Q: What does r2SCAN meta-GGA give for an In atom (neighbours O at 2.10, 2.10, 2.19, 2.21, 2.22 and 2.35 Å; nearest metal In at 3.23 Å; 4.65 Å from the defect) at an O vacancy holding one H (charge 0; as H on metal; the missing O was bonded to 2 In and 1 Zn; nearest metals In at 1.9 Å, In at 2.3 Å, Zn at 2.4 Å, In at 3.2 Å and Zn at 3.3 Å) in InGaZnO4 in a low-density amorphous state at 5.53 g/cm³ (remark: not checked against measurements; a learned potential made the glass; this method's Ga and In couplings were 30 to 70% too small in two measured radicals; the isotropic part lacks core polarization; this form is never the stable one in HSE06)?
A: The isotropic ¹¹⁵In hyperfine coupling is 76.4 MHz, the principal ¹¹⁵In hyperfine value (smallest in size) is 75.3 MHz, the principal ¹¹⁵In hyperfine value (middle in size) is 75.9 MHz and the principal ¹¹⁵In hyperfine value (largest in size) is 78.0 MHz.

Q: What does HSE06 on r2SCAN geometries give for an In atom (neighbours O at 2.07, 2.11, 2.13 and 2.24 Å; nearest metal Ga at 2.81 Å; 2.77 Å from the defect) with the most spin in its sphere at an O vacancy holding one H (charge 0; as H on metal; the missing O was bonded to 3 In and 1 Ga; nearest metals Ga at 1.8 Å, In at 2.2 Å, In at 2.4 Å, In at 2.8 Å and Ga at 3.0 Å) in a-In-Ga-O (cation ratio In:Ga = 1:2) (remark: not checked against measurements; a learned potential made the glass; this method's Ga and In couplings were 30 to 70% too small in two measured radicals; the isotropic part lacks core polarization; this form is never the stable one in HSE06)?
A: The isotropic ¹¹⁵In hyperfine coupling is 2667 MHz, the principal ¹¹⁵In hyperfine value (smallest in size) is 2588 MHz, the principal ¹¹⁵In hyperfine value (middle in size) is 2594 MHz and the principal ¹¹⁵In hyperfine value (largest in size) is 2817 MHz.

Q: What does LAK on r2SCAN geometries give for an In atom (neighbours O at 2.10, 2.16, 2.20, 2.21, 2.35 and 2.52 Å; nearest metal Zn at 3.12 Å; 4.36 Å from the defect) at an O vacancy (charge +1; the missing O was bonded to 1 In and 3 Zn; nearest metals Zn at 1.9 Å, Zn at 2.0 Å, Zn at 2.4 Å, In at 2.6 Å and Zn at 3.1 Å) in a-In-Zn-O (cation ratio In:Zn = 1:3) (remark: not checked against measurements; a learned potential made the glass; it may ionize in a larger cell; the isotropic part lacks core polarization; this form is never the stable one in HSE06)?
A: The isotropic ¹¹⁵In hyperfine coupling is 72.0 MHz, the principal ¹¹⁵In hyperfine value (smallest in size) is 72.0 MHz, the principal ¹¹⁵In hyperfine value (middle in size) is 72.0 MHz and the principal ¹¹⁵In hyperfine value (largest in size) is 73.0 MHz.

Q: What does LAK on r2SCAN geometries give for an In atom (neighbours O at 2.11, 2.13, 2.15, 2.20 and 2.34 Å; nearest metal Ga at 2.96 Å; 2.34 Å from the defect) at an O vacancy (charge +1; the missing O was bonded to 4 In; nearest metals In at 1.9 Å, In at 2.3 Å, In at 2.5 Å, In at 2.7 Å and In at 3.6 Å) in amorphous In-Ga-Zn oxide (In:Ga:Zn = 2:1:1) (remark: not checked against measurements; a learned potential made the glass; the isotropic part lacks core polarization; this form is never the stable one in HSE06)?
A: The isotropic ¹¹⁵In hyperfine coupling is 234 MHz, the principal ¹¹⁵In hyperfine value (smallest in size) is 212 MHz, the principal ¹¹⁵In hyperfine value (middle in size) is 215 MHz and the principal ¹¹⁵In hyperfine value (largest in size) is 274 MHz.